Computed values

1. one H2O molecule on free-standing monolayer h-BN with a triangular nine-atom hole (six B and three N) whose 9 rim atoms each carry one H: rev-vdW-DF2 on r2SCAN+rVV10 geometries (remark: r2SCAN+rVV10 missed its lab check on the few such cases measured; the top lies outside the opening, and another way may avoid it; partly strain, at r2SCAN+rVV10's lattice constant; only a gas that has settled in a well meets a barrier) saddle-point energy for passage through the sheet, referenced to the gas phase -0.28 eV